Computed values

We ran r2SCAN on AgPb2Sn2 (Ccc2) and found that its electronic DOS in a window of about ±0.2 eV centered on the Fermi energy is 0.516 states/eV per atom.
We ran MS2 on CsCl-type HfRu and found that its electronic DOS in a window of about ±0.2 eV centered on the Fermi energy is 0.195 states/eV per atom and its ⟨v_F⟩ is 8.464 10⁵ m/s.
We ran LAK on hexagonal CoBC (P6̄m2, #187) and found that its electronic DOS in a window of about ±0.2 eV centered on the Fermi energy is 0.376 states/eV per atom, its ⟨v_F⟩ is 2.993 10⁵ m/s, its spin polarization near the Fermi level is -85.25 % and its maximum site-projected spin moment is 1.917 μB.
When trigonal CoPtNi (P3m1, #156) is calculated with PBE, the electronic DOS in a window of about ±0.2 eV centered on the Fermi energy is 1.130 states/eV per atom, the ⟨v_F⟩ is 3.389 10⁵ m/s, the spin polarization near the Fermi level is -69.20 % and the maximum site-projected spin moment is 1.833 μB.
When tetragonal CaPd₂As₂ (I4/mmm, #139) is calculated with PBE, the electronic DOS in a window of about ±0.2 eV centered on the Fermi energy is 0.391 states/eV per atom, the direction-averaged ω_p is 4.828 eV, the unscreened plasma energy in the basal plane is 4.246 eV, the unscreened plasma frequency along c is 5.819 eV, the direction-averaged resistivity scaling figure of merit (ρ_0λ) is 14.60 10⁻¹⁶ Ω m² and the ρ_0λ within the basal plane is 18.09 10⁻¹⁶ Ω m².
When beta-MoGe₂ (+3.6% shear strain between [100] and [001]) is calculated with PBE, the electronic DOS in a window of about ±0.2 eV centered on the Fermi energy is 0.255 states/eV per atom, the ⟨v_F⟩ is 3.981 10⁵ m/s, the energy difference ΔE with respect to the unstrained lattice is 8.693 meV per atom and the σ_shear is 5.042 GPa.
When VTi3Si2Ge2 (Pm) (+2.4% biaxial strain in the (010) plane, other dimensions held) is calculated with vdW-DF-cx, the electronic DOS in a window of about ±0.2 eV centered on the Fermi energy is 0.556 states/eV per atom, the energy difference ΔE with respect to the unstrained lattice is 16.67 meV per atom and the average in-plane stress (tensile positive) is 6.966 GPa.
We ran LDA (VWN) on a sheet of CrSe2 and found that its electronic DOS in a window of about ±0.2 eV centered on the Fermi energy is 0.877 states/eV per atom, its spin polarization near the Fermi level is 88.86 % and its maximum site-projected spin moment is 2.303 μB.
When zinc-blende SnGe (+3% biaxial strain in the (001) plane) is calculated with RPBE, the electronic DOS in a window of about ±0.2 eV centered on the Fermi energy is 0.089 states/eV per atom, the energy difference ΔE with respect to the unstrained lattice is 11.47 meV per atom and the average in-plane stress (tensile positive) is 1.912 GPa.
We ran r2SCAN+rVV10 on WPBr (P-6m2) and found that its electronic DOS in a window of about ±0.2 eV centered on the Fermi energy is 0.836 states/eV per atom.
We ran PBE on tetragonal Ti₂Fe₄SnC (P4/mmm, #123) (remark: doubtful) and found that its electronic DOS in a window of about ±0.2 eV centered on the Fermi energy is 0.275 states/eV per atom.
We ran revPBE on tetragonal LaCo₂GeSi (I4mm, #107) (-1.5% biaxial strain in the (110) plane) and found that its electronic DOS in a window of about ±0.2 eV centered on the Fermi energy is 0.841 states/eV per atom.